Computed values

crystal  symmetry  case  method  remark  result
Ti3Ag  #223  -  r²SCAN  doubtful: the average over energy may be far from the value at the Fermi level itself, and can even change the other way  electronic DOS in a window of about ±0.2 eV centered on the Fermi energy 1.106 states/eV per atom
beta-WB  Cmcm  -0.75% uniaxial strain along [001]  GGA-PBE  -  electronic DOS in a window of about ±0.2 eV centered on the Fermi energy 0.416 states/eV per atom; Fermi-surface average of vF 6.529 10⁵ m/s; strain energy per atom 0.761 meV atom⁻¹; σ_uniaxial (tensile > 0) -2.903 GPa
gamma-Nb4N3  #139  -  PW91  -  electronic DOS in a window of about ±0.2 eV centered on the Fermi energy 0.406 states/eV per atom
ZrCd2  #139  +1.5% (001) biaxial strain  GGA-PBE  -  electronic DOS in a window of about ±0.2 eV centered on the Fermi energy 0.692 states/eV per atom; Fermi-surface average of vF 4.969 10⁵ m/s; strain energy per atom 2.698 meV atom⁻¹; average in-plane normal stress (+ tensile, − compressive) 1.283 GPa
PtCo3V2Si2  #6  -  r²SCAN  -  electronic DOS in a window of about ±0.2 eV centered on the Fermi energy 0.598 states/eV per atom
MnFePdNi5  #123  -  GGA-PBEsol  -  electronic DOS in a window of about ±0.2 eV centered on the Fermi energy 0.761 states/eV per atom; spin polarization P close to the Fermi level -35.82 %; maximum atom-resolved spin moment 3.249 μB
WMoRu6  #187  lattice parameters set to WMoCo6 values  GGA-PBEsol  -  electronic DOS in a window of about ±0.2 eV centered on the Fermi energy 0.737 states/eV per atom
W3Ge2Si4  #8  -  GGA-PBEsol  -  electronic DOS in a window of about ±0.2 eV centered on the Fermi energy 0.122 states/eV per atom
Sn2SiC3  #8  -  GGA-PBE  -  electronic DOS in a window of about ±0.2 eV centered on the Fermi energy 0.237 states/eV per atom
Hf2CS MAX phase  P63/mmc  -  LAK  doubtful  electronic DOS in a window of about ±0.2 eV centered on the Fermi energy 0.174 states/eV per atom
NaCl-type erbium monosulfide  -  -  r²SCAN  not the ground state  electronic DOS in a window of about ±0.2 eV centered on the Fermi energy 3.550 states/eV per atom; Fermi-surface average of vF 0.698 10⁵ m/s; spin polarization P close to the Fermi level -93.11 %; maximum atom-resolved spin moment 2.439 μB
Cd3SeTe2  #21  -  GGA-PBE  -  electronic DOS in a window of about ±0.2 eV centered on the Fermi energy 0.010 states/eV per atom